Relaxed structures from a DFT study of interstitial H in amorphous In-Ga-Mg oxide (In:Ga:Mg = 1:1:1)

They can include metastable forms and reference structures, such as a clean host or a free molecule. Learned potentials proposed many of the starting structures, and made any amorphous part.

A periodic cell (Ga22HIn22Mg22O88, charge +1), relaxed in r2SCAN:
155
Lattice="12.4219 0 0 0 12.4219 0 0 0 12.4219" pbc="T T T"
In 1.672 1.192 0.138
O 8.855 7.257 0.145
Mg 9.791 9.141 0.124
O 9.633 2.569 0.332
Mg 10.653 0.201 0.502
O 3.553 6.964 0.473
O 11.115 10.649 0.606
O 1.003 5.976 0.665
O 8.039 9.816 0.812
Ga 8.378 3.75 0.913
O 11.199 7.996 1.139
Mg 7.387 7.951 1.179
O 5.974 11.375 1.151
O 1.398 11.662 1.224
O 5.524 8.576 1.319
In 5.367 0.853 1.484
Mg 5.31 3.989 1.539
Mg 1.933 7.806 1.492
O 6.933 2.925 1.705
O 6.065 5.765 1.816
Mg 9.895 6.693 1.852
Ga 4.771 7.046 1.918
O 12.034 3.432 2.044
O 1.82 1.713 2.177
O 8.965 4.905 2.224
Mg 0.611 5.133 2.341
Mg 4.812 10.13 2.343
Ga 7.465 10.976 2.305
O 10.968 0.171 2.602
O 4.595 2.468 2.619
O 2.568 4.662 2.587
O 2.829 9.527 2.657
In 11.061 10.431 2.673
Ga 2.294 11.323 2.747
O 7.341 0.456 2.868
O 8.406 7.578 2.871
Ga 2.846 2.923 3.034
O 4.048 12.014 2.986
O 11.322 5.949 3.086
In 0.117 1.355 3.255
O 1.397 7.055 3.293
O 9.074 10.717 3.262
Ga 7.273 2.322 3.446
In 10.514 3.935 3.368
In 7.377 5.834 3.443
O 6.391 10.012 3.526
Mg 9.273 0.268 3.643
O 4.079 7.072 3.571
O 9.107 2.299 3.754
Ga 12.098 7.391 3.89
O 11.798 9.175 4.072
O 1.294 12.046 4.146
Ga 2.728 5.731 4.165
Mg 2.78 8.479 4.346
In 7.862 8.912 4.448
O 7.019 4.045 4.471
In 4.129 0.87 4.614
O 11.698 2.522 4.75
O 2.683 2.339 4.784
O 6.085 1.714 4.946
O 4.152 4.633 5.009
O 6.776 7.013 5.083
O 9.865 4.544 5.32
O 1.378 4.631 5.413
Ga 5.609 3.543 5.646
O 2.752 6.967 5.613
O 9.272 0.356 5.71
O 11.853 7.125 5.746
In 9.727 2.458 5.813
In 4.907 6.55 5.909
O 9.186 9.249 5.903
O 3.031 9.773 5.888
Mg 11.097 9.093 6.137
In 1.631 11.377 6.094
In 7.236 0.415 6.204
Ga 2.826 3.64 6.277
Mg 7.883 4.898 6.311
O 6.683 10.901 6.337
Mg 0.131 3.188 6.444
Ga 10.702 5.806 6.402
Mg 4.78 10.66 6.41
O 3.736 12.398 6.415
O 12.029 10.869 6.504
In 1.214 6.269 6.842
O 7.958 2.912 6.908
O 4.487 2.783 6.963
O 5.992 4.921 6.962
O 9.054 6.253 6.984
O 11.069 2.014 7.343
Mg 8.128 9.978 7.323
In 10.677 12.178 7.28
O 1.684 2.558 7.538
O 11.939 5.075 7.614
O 4.456 7.684 7.588
O 3.018 4.98 7.695
Mg 3.51 1.342 8
O 10.642 8.36 8.064
In 2.974 9.254 8.07
O 6.74 0.747 8.187
O 1.98 11.221 8.184
O 1.567 7.71 8.273
Ga 4.841 4.208 8.399
Ga 9.076 7.381 8.389
O 4.951 10.22 8.395
O 9.139 11.313 8.36
O 7.633 8.459 8.452
Ga 7.57 2.387 8.628
Mg 3.295 6.463 8.968
Ga 5.81 11.752 9.011
In 5.78 7.977 9.121
O 11.668 0.271 9.16
Ga 10.962 2.033 9.206
O 3.61 2.988 9.437
Ga 0.7 11.613 9.432
O 6.258 3.316 9.547
In 1.627 3.651 9.469
O 5.1 5.786 9.536
O 4.408 0.362 9.644
O 9.135 2.173 9.597
Mg 11.356 5.439 9.625
O 9.441 6.08 9.664
Ga 11.159 8.866 9.711
O 11.872 3.455 9.95
O 3.342 8.173 10.059
O 0.197 9.925 10.061
O 1.923 5.647 10.236
Ga 8.976 11.18 10.189
Mg 1.374 7.81 10.276
O 7.022 11.208 10.322
O 11.882 7.274 10.463
O 9.719 9.526 10.628
In 4.792 2.176 10.902
Mg 6.097 4.871 10.923
O 1.631 11.993 10.983
Mg 3.551 11.779 11.118
O 5.974 8.124 11.168
H 6.653 0.41 11.434
Mg 8.589 1.657 11.4
Ga 9.149 5.893 11.443
O 9.329 12.34 11.512
O 1.596 3.233 11.735
Ga 4.147 8.348 11.71
O 6.612 1.324 11.78
O 7.822 4.645 11.804
O 4.197 10.171 11.882
O 10.898 5.314 11.99
In 6.364 10.093 11.962
O 4.647 4.071 12.111
In 2.661 5.035 12.123
O 12.064 1.294 12.241
O 1.257 8.473 12.214
In 0.612 10.414 12.195
In 11.689 3.318 12.319
Ga 12.065 6.959 12.32
O 3.834 0.944 12.361

A periodic cell (Ga22HIn22Mg22O88, charge +1), relaxed in HSE06:
155
Lattice="12.4219 0 0 0 12.4219 0 0 0 12.4219" pbc="T T T"
Mg 9.791 9.142 0.125
In 1.66 1.192 0.15
O 8.841 7.266 0.152
O 9.616 2.597 0.309
O 3.561 6.966 0.439
Mg 10.678 0.17 0.498
O 11.141 10.632 0.626
O 1.012 5.967 0.651
O 8.036 9.842 0.81
Ga 8.371 3.773 0.907
O 11.187 7.974 1.122
Mg 7.405 7.988 1.203
O 5.962 11.385 1.166
O 1.427 11.66 1.221
O 5.537 8.575 1.315
In 5.3 0.833 1.502
Mg 5.328 3.974 1.506
Mg 1.946 7.776 1.487
O 6.948 2.931 1.71
O 6.047 5.745 1.827
Mg 9.882 6.695 1.861
Ga 4.775 7.04 1.882
O 12.002 3.451 2.034
O 1.793 1.724 2.188
O 8.957 4.909 2.236
Mg 0.593 5.135 2.329
Ga 7.464 10.994 2.315
Mg 4.82 10.119 2.355
O 10.98 0.162 2.611
O 4.58 2.483 2.572
O 2.525 4.653 2.611
O 2.848 9.552 2.675
In 11.04 10.431 2.683
Ga 2.301 11.335 2.759
O 7.357 0.458 2.874
O 8.392 7.568 2.887
Ga 2.843 2.921 3.033
O 4.048 12.043 3.014
O 11.313 5.952 3.093
In 0.115 1.34 3.277
O 1.382 7.068 3.289
O 9.073 10.728 3.258
Ga 7.29 2.314 3.437
In 10.507 3.943 3.372
In 7.348 5.831 3.445
O 4.034 7.077 3.505
O 6.401 10.014 3.522
Mg 9.278 0.267 3.647
O 9.122 2.296 3.763
Ga 12.093 7.392 3.894
Ga 2.742 5.746 4.144
O 11.757 9.167 4.066
O 1.307 12.047 4.165
Mg 2.803 8.482 4.339
O 7.043 4.041 4.477
In 7.831 8.892 4.454
In 4.122 0.871 4.658
O 2.712 2.355 4.786
O 11.72 2.521 4.751
O 6.082 1.714 4.937
O 4.172 4.65 4.992
O 6.705 7.037 5.041
O 9.898 4.517 5.339
O 1.391 4.639 5.448
Ga 5.612 3.551 5.626
O 2.769 6.969 5.598
O 9.27 0.352 5.721
O 11.854 7.124 5.747
In 9.757 2.437 5.81
O 9.151 9.242 5.9
O 3.036 9.774 5.896
In 4.899 6.526 5.95
Mg 11.065 9.094 6.126
In 1.615 11.344 6.102
In 7.239 0.435 6.21
Ga 2.844 3.662 6.283
Mg 7.917 4.839 6.32
O 6.666 10.933 6.341
Ga 10.713 5.802 6.407
Mg 4.768 10.681 6.44
O 3.708 12.404 6.441
Mg 0.145 3.199 6.451
O 12.007 10.87 6.482
In 1.223 6.279 6.83
O 4.498 2.786 6.946
O 7.99 2.875 6.914
O 6.024 4.906 6.95
O 9.053 6.238 6.969
O 11.083 1.998 7.342
Mg 8.108 9.99 7.318
In 10.672 12.164 7.288
O 1.697 2.603 7.56
O 11.946 5.091 7.621
O 4.473 7.698 7.598
O 3.12 5.014 7.656
Mg 3.531 1.373 8.003
O 10.634 8.364 8.064
In 2.985 9.24 8.072
O 6.737 0.744 8.19
O 1.945 11.163 8.182
O 1.585 7.692 8.265
Ga 4.855 4.219 8.387
Ga 9.073 7.378 8.364
O 7.632 8.454 8.435
O 4.946 10.234 8.405
O 9.139 11.305 8.367
Ga 7.577 2.375 8.636
Mg 3.309 6.461 8.97
Ga 5.807 11.757 9.024
O 11.679 0.263 9.147
In 5.799 7.966 9.12
Ga 10.963 2.022 9.201
O 3.62 2.997 9.433
Ga 0.693 11.588 9.443
O 6.263 3.318 9.534
In 1.623 3.62 9.502
O 5.131 5.801 9.529
O 4.402 0.369 9.649
O 9.139 2.153 9.601
Mg 11.351 5.432 9.625
O 9.444 6.101 9.662
Ga 11.152 8.851 9.717
O 11.871 3.441 9.95
O 3.324 8.177 10.054
O 0.18 9.914 10.086
O 1.944 5.616 10.216
Ga 8.97 11.17 10.196
Mg 1.373 7.805 10.27
O 7.017 11.216 10.338
O 11.892 7.263 10.459
O 9.72 9.521 10.633
In 4.79 2.178 10.897
Mg 6.1 4.86 10.908
O 1.62 11.983 10.99
O 5.959 8.166 11.149
Mg 3.539 11.787 11.118
H 6.642 0.423 11.418
Mg 8.595 1.637 11.407
Ga 9.144 5.913 11.44
O 9.346 12.329 11.516
O 1.605 3.224 11.731
Ga 4.14 8.365 11.689
O 6.607 1.336 11.753
O 7.812 4.678 11.807
O 4.195 10.184 11.88
O 10.893 5.312 11.971
In 6.353 10.106 11.974
O 4.641 4.073 12.092
In 2.663 5.03 12.104
O 1.261 8.467 12.223
In 0.631 10.401 12.212
O 12.061 1.303 12.259
In 11.657 3.314 12.328
Ga 12.063 6.945 12.316
O 3.819 0.955 12.353

A periodic cell (Ga22In22Mg22O88), relaxed in r2SCAN:
154
Lattice="12.4219 0 0 0 12.4219 0 0 0 12.4219" pbc="T T T"
In 1.674 1.192 0.134
O 8.858 7.278 0.11
Mg 9.778 9.156 0.099
O 9.591 2.502 0.283
Mg 10.617 0.217 0.467
O 3.541 6.987 0.476
O 11.099 10.658 0.586
O 1.004 5.983 0.656
O 8.022 9.841 0.793
Ga 8.371 3.717 0.872
Mg 7.339 7.968 1.077
O 11.189 8.003 1.12
O 5.947 11.397 1.192
O 1.37 11.654 1.227
In 5.562 0.972 1.269
O 5.471 8.598 1.304
Mg 5.283 3.994 1.536
Mg 1.928 7.824 1.487
O 6.941 3.001 1.78
O 6.035 5.775 1.798
Mg 9.879 6.702 1.82
Ga 4.751 7.06 1.926
O 12.016 3.434 2.02
O 1.795 1.718 2.173
O 8.977 4.899 2.178
Mg 0.618 5.125 2.323
Mg 4.794 10.16 2.349
Ga 7.456 10.981 2.309
O 10.954 0.173 2.574
O 4.602 2.405 2.582
O 2.581 4.647 2.587
O 2.78 9.483 2.629
In 11.065 10.434 2.65
O 7.4 0.474 2.83
O 8.368 7.58 2.804
Ga 2.258 11.292 2.752
Ga 2.863 2.898 3.012
O 11.318 5.957 3.062
O 3.991 11.908 3.062
In 0.103 1.341 3.247
In 10.511 3.947 3.349
O 1.403 7.027 3.287
O 9.076 10.704 3.256
In 7.373 5.822 3.393
Ga 7.3 2.327 3.467
O 6.39 10.004 3.525
Mg 9.283 0.265 3.629
O 4.09 7.069 3.591
O 9.134 2.304 3.758
Ga 12.106 7.382 3.881
O 11.789 9.164 4.05
O 1.209 12.008 4.129
Ga 2.735 5.717 4.169
Mg 2.781 8.469 4.34
In 7.874 8.892 4.412
In 4.183 0.87 4.544
O 7.05 4.06 4.488
O 2.724 2.332 4.771
O 11.723 2.52 4.752
O 6.123 1.717 4.944
O 4.174 4.635 5.001
O 6.801 6.991 5.061
O 9.902 4.547 5.308
O 1.4 4.623 5.419
Ga 5.629 3.551 5.647
O 2.76 6.964 5.615
O 9.299 0.359 5.693
O 11.881 7.121 5.739
In 9.756 2.464 5.809
In 4.928 6.558 5.906
O 9.189 9.224 5.88
O 3.041 9.769 5.87
Mg 11.104 9.089 6.118
In 1.658 11.389 6.071
In 7.269 0.419 6.213
Ga 2.852 3.631 6.271
Mg 7.895 4.915 6.281
O 6.696 10.911 6.316
Ga 10.731 5.805 6.399
Mg 4.787 10.68 6.368
O 3.743 12.414 6.367
Mg 0.151 3.185 6.451
O 12.054 10.854 6.497
O 7.988 2.92 6.901
In 1.243 6.263 6.858
O 4.511 2.788 6.959
O 6.01 4.932 6.955
O 9.08 6.242 6.973
Mg 8.124 9.962 7.297
In 10.709 12.177 7.254
O 11.078 2.014 7.354
O 1.706 2.556 7.538
O 11.964 5.074 7.614
O 4.484 7.678 7.597
O 3.049 4.984 7.687
Mg 3.532 1.337 7.974
O 10.663 8.338 8.039
In 3.007 9.258 8.061
O 6.751 0.757 8.181
O 1.995 11.229 8.162
O 1.606 7.714 8.283
O 4.949 10.227 8.348
O 9.176 11.289 8.304
Ga 4.865 4.219 8.398
Ga 9.089 7.374 8.374
O 7.633 8.428 8.406
Ga 7.588 2.397 8.621
Mg 3.326 6.464 8.977
Ga 5.822 11.751 8.997
O 11.671 0.255 9.151
Ga 10.939 2.008 9.224
In 5.794 7.996 9.154
O 3.635 2.987 9.439
Ga 0.71 11.6 9.409
O 6.282 3.35 9.502
In 1.644 3.63 9.487
O 5.124 5.797 9.548
O 4.405 0.347 9.6
O 9.117 2.125 9.621
Mg 11.373 5.425 9.629
O 9.462 6.077 9.649
Ga 11.192 8.838 9.685
O 11.863 3.438 9.941
O 0.221 9.908 10.035
O 3.394 8.168 10.088
Ga 8.992 11.14 10.131
O 1.936 5.641 10.221
O 7.07 11.047 10.163
Mg 1.414 7.815 10.286
O 11.915 7.255 10.444
O 9.751 9.497 10.593
In 4.838 2.148 10.88
Mg 6.091 4.841 10.932
O 1.619 11.981 10.97
Mg 3.544 11.808 11.096
O 6.041 8.176 11.201
Mg 8.428 1.542 11.404
Ga 9.15 5.899 11.426
O 9.306 12.281 11.481
O 1.568 3.245 11.731
O 7.819 4.677 11.806
Ga 4.219 8.377 11.75
O 4.229 10.211 11.832
O 6.534 1.527 11.881
In 6.382 10.235 11.931
O 10.897 5.309 11.973
O 4.613 4.109 12.119
In 2.665 5.043 12.117
O 12.063 1.28 12.226
O 1.231 8.479 12.211
In 0.596 10.424 12.179
O 3.791 0.949 12.331
In 11.659 3.299 12.297
Ga 12.072 6.971 12.309

A periodic cell (Ga22HIn22Mg22O88, net moment 1 μB), relaxed in r2SCAN:
155
Lattice="12.4219 0 0 0 12.4219 0 0 0 12.4219" pbc="T T T"
In 1.594 1.167 0.077
O 8.837 7.29 0.079
Mg 9.724 9.168 0.065
O 9.51 2.452 0.204
Mg 10.497 0.223 0.451
O 3.516 6.931 0.508
O 11.038 10.684 0.523
O 0.946 6.012 0.68
O 7.96 9.925 0.739
Mg 7.209 8.066 0.798
Ga 8.308 3.649 0.883
O 11.131 8.048 1.127
O 1.342 11.636 1.217
O 5.326 8.601 1.252
In 5.144 0.923 1.357
O 6.03 11.534 1.437
Mg 1.922 7.793 1.468
H 8.407 0.317 1.605
Mg 5.276 3.928 1.6
O 5.967 5.728 1.748
O 6.894 2.792 1.769
Mg 9.797 6.727 1.805
O 11.975 3.44 1.987
Ga 4.69 7.025 1.952
O 1.761 1.718 2.129
O 8.92 4.863 2.151
Mg 0.554 5.139 2.325
Mg 4.81 10.16 2.37
Ga 7.51 10.888 2.434
O 11.002 0.117 2.557
O 4.484 2.45 2.629
O 2.507 4.676 2.608
In 11.081 10.352 2.57
O 8.249 7.59 2.734
O 2.821 9.511 2.659
Ga 2.237 11.287 2.741
Ga 2.735 2.934 3.039
O 11.268 5.989 3.044
O 3.966 12.018 2.963
In 0.108 1.307 3.26
In 10.485 3.951 3.33
In 7.324 5.819 3.332
O 1.4 7.055 3.309
O 9.139 10.631 3.29
O 7.417 0.302 3.493
Ga 7.275 2.298 3.534
O 6.378 9.86 3.509
O 4.105 7.046 3.647
Mg 9.415 0.222 3.685
O 9.133 2.296 3.712
Ga 12.092 7.383 3.891
O 11.812 9.172 4.042
Ga 2.666 5.711 4.229
O 1.274 12.029 4.151
Mg 2.763 8.446 4.347
O 6.981 4.055 4.429
In 7.837 8.774 4.474
In 4.072 0.913 4.567
O 11.708 2.509 4.723
O 2.61 2.356 4.791
O 5.992 1.774 4.97
O 4.114 4.635 5.069
O 6.825 6.873 5.107
O 9.905 4.561 5.276
O 1.355 4.648 5.411
O 9.376 0.342 5.697
Ga 5.592 3.541 5.673
O 2.742 6.968 5.666
O 11.878 7.125 5.746
In 7.257 0.142 5.769
In 9.739 2.466 5.794
In 4.911 6.537 5.934
O 9.184 9.112 5.907
O 3.042 9.723 5.872
Mg 11.1 9.071 6.14
In 1.674 11.339 6.091
Mg 7.859 4.965 6.24
O 6.706 10.661 6.169
Ga 2.803 3.66 6.337
Mg 4.779 10.621 6.302
O 3.738 12.374 6.342
Mg 0.152 3.167 6.422
Ga 10.719 5.801 6.397
O 12.088 10.816 6.511
O 8.022 3.007 6.842
In 1.212 6.298 6.927
O 4.45 2.816 7.007
O 5.995 4.894 6.987
O 9.074 6.222 6.992
In 10.759 12.189 7.226
O 11.101 2.021 7.325
Mg 8.107 9.874 7.319
O 1.685 2.502 7.546
O 11.937 5.089 7.63
O 4.521 7.584 7.685
O 6.826 0.574 7.811
O 2.754 4.972 7.783
Mg 3.512 1.32 7.981
O 10.697 8.25 8.053
In 3.08 9.23 8.105
O 4.941 10.234 8.241
O 9.308 11.148 8.223
O 2.043 11.231 8.181
Ga 7.626 2.171 8.411
Ga 9.099 7.328 8.408
O 1.679 7.726 8.398
Ga 5.056 4.061 8.508
O 7.616 8.355 8.477
Ga 5.853 11.733 8.825
Mg 3.364 6.395 9.023
O 11.688 0.25 9.147
Ga 10.965 2.009 9.189
In 5.834 7.806 9.283
O 6.36 3.015 9.439
In 1.688 3.701 9.445
Ga 0.73 11.597 9.391
O 4.504 0.363 9.529
O 9.122 1.926 9.509
O 3.655 2.982 9.482
Mg 11.347 5.421 9.624
O 5.133 5.618 9.58
O 9.45 6.036 9.685
Ga 11.254 8.789 9.675
O 11.842 3.448 9.941
O 7.14 10.973 9.925
O 0.213 9.93 10.033
Ga 9.054 11.075 10.016
O 3.59 8.182 10.204
O 2 5.668 10.329
Mg 1.533 7.744 10.41
O 11.964 7.223 10.467
O 9.799 9.466 10.564
In 4.929 2.156 10.878
Mg 3.618 11.768 10.974
O 1.667 11.949 10.955
Mg 8.349 1.542 11.298
Mg 5.907 5.419 11.39
Ga 9.082 5.85 11.449
O 6.095 7.504 11.373
O 9.047 12.163 11.499
O 4.731 10.342 11.636
O 1.509 3.241 11.747
O 6.463 1.074 11.884
O 7.71 4.655 11.854
Ga 4.516 8.486 11.856
In 6.739 11.201 11.933
O 10.835 5.302 12.022
In 0.542 10.438 12.148
O 3.711 0.939 12.247
O 11.972 1.243 12.162
O 4.608 4.056 12.192
In 2.631 5.005 12.213
O 1.22 8.521 12.244
In 11.639 3.291 12.267
Ga 12.002 6.968 12.33

A periodic cell (Ga22HIn22Mg22O88, net moment 1 μB), relaxed in HSE06:
155
Lattice="12.4219 0 0 0 12.4219 0 0 0 12.4219" pbc="T T T"
In 1.595 1.17 0.088
O 8.826 7.279 0.096
Mg 9.735 9.16 0.075
O 9.499 2.47 0.181
Mg 10.543 0.174 0.433
O 3.528 6.869 0.517
O 0.941 6.034 0.64
O 11.08 10.647 0.558
O 7.951 9.931 0.742
Mg 7.196 8.073 0.79
Ga 8.312 3.661 0.88
O 11.156 7.992 1.05
O 1.346 11.659 1.244
O 5.303 8.585 1.254
In 5.11 0.909 1.364
Mg 1.909 7.758 1.425
H 8.45 0.503 1.469
O 6.04 11.548 1.458
Mg 5.307 3.916 1.568
O 6.917 2.796 1.778
O 5.962 5.716 1.778
Mg 9.786 6.747 1.829
O 11.94 3.501 1.934
Ga 4.682 7.006 1.962
O 1.724 1.755 2.132
O 8.925 4.869 2.154
Mg 0.54 5.16 2.293
Mg 4.818 10.151 2.381
Ga 7.507 10.889 2.452
O 11.016 0.133 2.568
O 4.473 2.472 2.582
O 2.466 4.685 2.63
In 11.082 10.398 2.604
O 2.853 9.541 2.7
O 8.246 7.584 2.759
Ga 2.258 11.295 2.753
Ga 2.738 2.946 3.031
O 11.266 6.006 3.048
O 3.974 12.056 2.975
In 0.138 1.267 3.304
In 10.495 3.955 3.321
In 7.326 5.805 3.336
O 1.395 7.075 3.293
O 9.145 10.679 3.266
O 7.427 0.313 3.523
Ga 7.28 2.294 3.541
O 6.388 9.85 3.512
Mg 9.415 0.249 3.685
O 9.141 2.31 3.718
O 4.092 7.04 3.652
Ga 12.099 7.388 3.899
O 11.774 9.166 4.028
Ga 2.646 5.72 4.233
O 1.297 12.024 4.174
Mg 2.778 8.449 4.35
O 6.992 4.052 4.441
In 7.804 8.741 4.491
In 4.056 0.916 4.598
O 11.727 2.506 4.704
O 2.625 2.373 4.782
O 5.967 1.784 4.965
O 4.107 4.65 5.077
O 6.794 6.872 5.088
O 9.944 4.548 5.276
O 1.352 4.654 5.434
O 9.375 0.349 5.704
Ga 5.579 3.549 5.66
O 2.724 6.973 5.666
O 11.876 7.135 5.749
In 7.258 0.141 5.751
In 9.755 2.464 5.787
In 4.901 6.53 5.934
O 9.149 9.12 5.905
O 3.043 9.723 5.886
Mg 11.067 9.074 6.139
In 1.659 11.307 6.113
O 6.679 10.681 6.174
Ga 2.8 3.677 6.346
Mg 7.867 4.934 6.257
Mg 4.758 10.646 6.328
Mg 0.162 3.162 6.41
Ga 10.725 5.805 6.392
O 3.699 12.384 6.361
O 12.06 10.823 6.475
O 8.058 3.001 6.855
In 1.213 6.305 6.945
O 4.444 2.83 7.005
O 6 4.883 6.979
O 9.074 6.221 6.974
In 10.744 12.176 7.231
O 11.11 2.017 7.307
Mg 8.079 9.885 7.321
O 1.689 2.52 7.553
O 11.931 5.118 7.639
O 4.538 7.578 7.675
O 6.827 0.572 7.796
O 2.746 4.98 7.787
Mg 3.519 1.347 7.987
O 10.685 8.261 8.065
In 3.096 9.211 8.108
O 9.302 11.137 8.235
O 2.001 11.16 8.191
O 4.926 10.256 8.25
Ga 7.64 2.155 8.408
Ga 9.086 7.34 8.383
O 1.697 7.72 8.419
Ga 5.076 4.049 8.507
O 7.595 8.353 8.473
Ga 5.852 11.745 8.826
Mg 3.375 6.387 9.02
O 11.706 0.257 9.113
Ga 10.973 2.006 9.168
In 5.831 7.773 9.29
O 6.366 2.992 9.43
In 1.701 3.703 9.443
Ga 0.72 11.582 9.415
O 4.499 0.368 9.53
O 9.132 1.909 9.507
O 3.667 2.984 9.484
Mg 11.32 5.406 9.607
O 5.152 5.609 9.569
O 9.437 6.068 9.681
Ga 11.242 8.776 9.697
O 11.85 3.438 9.927
O 7.135 11.012 9.949
Ga 9.048 11.053 10.028
O 0.147 9.957 10.082
O 3.648 8.157 10.181
O 2.03 5.65 10.333
Mg 1.566 7.72 10.441
O 11.992 7.216 10.473
O 9.772 9.437 10.574
In 4.938 2.145 10.874
Mg 3.615 11.766 10.974
O 1.67 11.954 10.962
Mg 8.363 1.51 11.301
Mg 5.884 5.425 11.394
Ga 9.035 5.862 11.433
O 6.087 7.499 11.382
O 9.092 12.149 11.503
O 1.508 3.236 11.743
O 4.726 10.343 11.651
O 6.459 1.06 11.888
O 7.686 4.668 11.862
O 10.797 5.253 11.948
Ga 4.495 8.483 11.86
In 6.711 11.188 11.948
O 3.707 0.94 12.244
O 11.982 1.23 12.158
O 4.611 4.045 12.177
In 2.637 4.983 12.206
O 1.48 8.634 12.207
In 0.59 10.428 12.175
In 11.62 3.257 12.253
Ga 11.902 6.819 12.293

A periodic cell (Ga22HIn22Mg22O88, charge -1), relaxed in r2SCAN:
155
Lattice="12.4219 0 0 0 12.4219 0 0 0 12.4219" pbc="T T T"
In 1.575 1.158 0.108
O 8.833 7.258 0.079
Mg 9.737 9.152 0.058
O 9.493 2.463 0.181
Mg 10.389 0.18 0.516
O 3.521 6.877 0.527
O 11.036 10.655 0.585
O 0.941 6.049 0.65
O 7.961 9.889 0.659
Mg 7.199 8.073 0.79
Ga 8.287 3.632 0.891
O 11.166 7.991 1.043
O 5.299 8.606 1.249
O 1.348 11.655 1.257
In 5.179 0.959 1.353
Mg 1.913 7.797 1.43
O 6.033 11.568 1.388
Mg 5.283 3.946 1.617
H 8.629 12.314 1.587
O 6.878 2.777 1.786
O 5.971 5.744 1.767
Mg 9.79 6.74 1.81
O 11.962 3.499 1.945
Ga 4.682 7.033 1.967
O 1.736 1.752 2.146
O 8.914 4.87 2.133
Mg 0.552 5.168 2.306
Ga 7.66 11.03 2.291
Mg 4.884 10.204 2.362
O 11.052 0.116 2.649
O 4.469 2.476 2.623
O 2.494 4.694 2.612
In 11.096 10.403 2.649
O 8.271 7.607 2.721
O 2.866 9.529 2.687
Ga 2.281 11.29 2.753
Ga 2.731 2.953 3.046
O 11.263 6.009 3.04
O 3.994 12.046 2.974
In 0.153 1.278 3.341
In 10.485 3.956 3.307
In 7.338 5.858 3.347
O 1.401 7.06 3.289
O 6.498 9.963 3.396
O 9.164 10.57 3.387
Mg 9.353 0.247 3.599
O 7.35 0.352 3.642
Ga 7.249 2.3 3.574
O 9.127 2.317 3.679
O 4.105 7.056 3.667
Ga 12.102 7.382 3.9
O 11.858 9.169 4.061
Ga 2.648 5.73 4.238
O 1.331 12.031 4.184
Mg 2.764 8.463 4.349
O 6.978 4.087 4.43
In 7.9 8.892 4.409
In 4.069 0.927 4.582
O 11.72 2.549 4.717
O 2.598 2.371 4.799
O 5.925 1.848 5.013
O 4.089 4.666 5.081
O 6.822 6.936 5.088
O 9.899 4.564 5.256
O 1.34 4.665 5.418
O 9.39 0.339 5.669
Ga 5.56 3.581 5.672
O 2.714 6.991 5.671
O 11.873 7.115 5.75
In 7.249 0.124 5.756
In 9.74 2.452 5.759
In 4.924 6.577 5.911
O 9.187 9.046 5.941
O 3.049 9.725 5.888
In 1.684 11.335 6.123
Mg 7.86 4.947 6.23
Mg 11.1 9.058 6.159
O 6.695 10.632 6.158
Ga 2.78 3.676 6.349
Mg 4.773 10.631 6.315
Mg 0.135 3.194 6.436
Ga 10.707 5.793 6.388
O 3.729 12.388 6.366
O 12.096 10.801 6.511
O 8.037 3.002 6.828
In 1.197 6.313 6.944
O 4.421 2.859 7.032
O 5.997 4.914 6.981
O 9.068 6.189 7.009
In 10.75 12.177 7.194
O 11.097 2.022 7.301
Mg 8.08 9.842 7.306
O 1.669 2.506 7.551
O 11.921 5.076 7.626
O 4.516 7.572 7.683
O 6.819 0.563 7.794
O 2.708 4.98 7.798
Mg 3.509 1.342 7.993
O 10.723 8.204 8.065
In 3.082 9.218 8.117
O 4.932 10.233 8.242
O 9.315 11.104 8.187
O 2.03 11.203 8.21
Ga 7.622 2.164 8.387
Ga 9.094 7.327 8.399
O 1.669 7.73 8.429
Ga 5.062 4.064 8.506
O 7.605 8.34 8.488
Ga 5.842 11.731 8.826
Mg 3.362 6.384 9.028
O 11.684 0.247 9.114
Ga 10.957 1.998 9.16
In 5.819 7.808 9.299
O 6.355 3.004 9.413
Ga 0.715 11.593 9.414
O 4.496 0.364 9.53
O 9.118 1.941 9.485
O 3.644 2.985 9.498
In 1.678 3.698 9.456
Mg 11.318 5.39 9.611
O 5.129 5.607 9.586
O 9.437 6.038 9.686
Ga 11.264 8.764 9.687
O 11.841 3.421 9.932
O 7.14 10.953 9.892
Ga 9.059 11.039 9.979
O 0.172 9.947 10.069
O 3.633 8.155 10.184
O 2.017 5.656 10.35
O 12 7.203 10.477
Mg 1.565 7.74 10.46
O 9.79 9.427 10.551
In 4.928 2.159 10.879
Mg 3.61 11.777 10.993
O 1.656 11.971 10.967
Mg 8.362 1.528 11.275
Mg 5.872 5.433 11.414
Ga 9.024 5.826 11.436
O 6.082 7.497 11.39
O 9.068 12.152 11.419
O 4.745 10.344 11.594
O 6.477 1.095 11.845
O 1.483 3.225 11.759
O 7.666 4.636 11.859
O 10.799 5.231 11.949
Ga 4.492 8.503 11.864
In 6.759 11.212 11.903
O 11.933 1.177 12.223
O 4.605 4.046 12.207
In 2.628 4.978 12.231
O 1.497 8.676 12.21
In 0.538 10.451 12.186
O 3.709 0.951 12.261
In 11.602 3.221 12.266
Ga 11.893 6.799 12.293
